Calculated properties

Crystal  System  Method  Remark  Overall mean magnitude of the ¹⁷O NMR quadrupolar coupling C_Q [MHz]  Average absolute ¹⁷O NQCC (C_Q) across the 63 sites bonded to 3 metal cations [MHz]  Average absolute ¹⁷O NQCC (C_Q) across the 32 sites bonded to 4 metal cations [MHz]
reduced-density amorphous InGaZnO4 (ρ = 5.24 g cm⁻³)  96 O atoms, defect-free quenched configuration #3  r2SCAN with semicore states  such values missed their lab check; a learned potential made the glass  4.03  4.71  2.65